Calculated properties

Task: estimate the optB88-vdW result for the (010) surface of Pd₃Au₄ (space group Immm) (5.9 Å slab) (remark: doubtful: it includes the strain energy of another functional's geometry).
Answer: surface energy per unit area 1.56 J/m^2